Computed values

crystal, system, functional, remark, "E_sol (monoclinic TaON consumed, monoclinic ZrO2 released) [eV per Ta]"
a free-standing (101) film of 6 cation layers cut from tetragonal (P42/nmc) ZrO2, "indexed on a 3.6 × 3.6 × 5.2 Å cell, bare, doped with 1 Ta for Zr and 1 N for O per 45 Å² cell, dopants in the middle layers", one-shot HSE06 on r2SCAN+rVV10 orbitals and geometries, not checked against measurements, 0.675